Formula  System  Functional  Remark  Decadic logarithm of the unimolecular rate constant (s⁻¹) for reaction of the adsorbed complex at 300 °C  Decadic logarithm of the unimolecular rate constant (s⁻¹) for reaction of the adsorbed complex at 400 °C
OH-terminated α-cristobalite SiO2(101) with 4.9 OH nm⁻² as single silanols  reaction O-SiH2I* + N2O → O-SiHI(OH)* + N2 (oxidant's insertion; following O-H* + SiH2I2 → O-SiH2I* + HI; the grafted Si is bonded to one O of the surface), simulation box cross-sectional area: 1.63 nm2  transition-state theory on HSE06-D3(BJ)//r²SCAN+rVV10 with a ωB97M-V cluster correction  not checked against measurements  -4.9  -2.3